DFT results

diamond cubic Si in Fd-3m, Au on Si's site next to In on Si's site, charge -2, atom: Au with 3 Si at 2.35 Å and 1 In at 2.71 Å, part of the defect / r²SCAN ΔSCF (remark: such values missed their lab check, which had only other elements; the reference defect: the ground state's spin is unsure; one k-point can split like atoms by about 0.3 eV; the frozen core may make Au's shifts too large) / initial-state Au 4f binding-energy shift with respect to the Au_Si defect with charge -1: -0.78 eV